First-principles data

When Al4PtCuMo8Nb2 (Cm, No. 8) is calculated with HSE12+SOC (remark: doubtful: it includes the strain energy of another functional's geometry), the energy of mixing from NbMo4CuAl2 and NbMo4PtAl2 in the Pm structure is -10.36 meV/atom.